Calculated properties

metal-ferroelectric-metal stack of (001)-oriented P4mm PbTiO3 and Fe(001) electrodes at zero bias, 17 cation planes, TiO2-terminated, bcc Fe electrodes strained to the film, abrupt single-domain model, planes numbered from the interface P points away from by r²SCAN+rVV10 (remark: not checked against measurements) → mean Bader charge per cation in cation plane 7 2.29 e, mean Bader charge per cation in cation plane 8 1.43 e, mean Bader charge per cation in cation plane 9 2.29 e, mean Bader charge per cation in cation plane 10 1.43 e, mean Bader charge per cation in cation plane 11 2.29 e, mean Bader charge per cation in cation plane 12 1.43 e
*AlHF → *AlH + *F over Pt(111) by rev-vdW-DF2 (remark: this method missed its lab check; the saddle has no imaginary mode on a rigid slab) → Ea from the adsorbed reactant 1.57 eV
N_Se + N_Se (top–bottom nearest neighbors) in MoSe2 (2H, free-standing monolayer) by r²SCAN+rVV10 (remark: a lower bound, as the guest's own compounds aren't counted; not checked against measurements) → formation energy in charge state 0, Mo-rich conditions, with N in equilibrium with N2 gas 0.66 eV, formation energy in charge state 0, Se-rich conditions, with N in equilibrium with N2 gas 2.71 eV
reaction Cu(hfac)(cod)* → Cu(hfac)* + cod* on Al/Cu-terminated θ-CuAl2(101), cod: 1,5-cyclooctadiene, hfac: hexafluoroacetylacetonate by harmonic transition-state theory on r²SCAN+rVV10//rev-vdW-DF2 (remark: the same calculation in rev-vdW-DF2 missed its lab check on barriers; it probably has a faster way to split) → log10 kf(200 °C) in s⁻¹ 7.6, log10 kf(300 °C) in s⁻¹ 8.7, log10 kf(400 °C) in s⁻¹ 9.4, base-10 logarithm of the per-site reverse rate constant in s⁻¹ at 300 °C and unit coverages 5.0, log10 of the reactive sticking coefficient at 300 °C 0.0